We ran r2SCAN on HSE06 geometries on the Fe_{Ti} defect in anatase (titanium dioxide) (charge state -2, spin state S = 2, symmetry close to D_2d) and found that its sum of Fe atomic spin populations is 3.91 electrons, its sum of O atomic spin populations is 0.49 electrons and its sum of Ti atomic spin populations is -0.40 electrons.

When the Fe_{Ga} defect in hexagonal gallium nitride (q = -1, S = 2, approx. Cs point group) is calculated with hybrid DFT (HSE06), the sum of Fe atomic spin populations is 3.64 electrons, the sum of Ga atomic spin populations is 0.07 electrons and the sum of N atomic spin populations is 0.28 electrons.

We ran r2SCAN on HSE06 geometries on interstitial Fe next to interstitial H in diamond cubic Si [Fd-3m] (charge +1, spin 1, about Cs symmetry) and found that its sum of Fe atomic spin populations is 2.10 electrons, its sum of H atomic spin populations is -0.05 electrons and its sum of Si atomic spin populations is -0.05 electrons.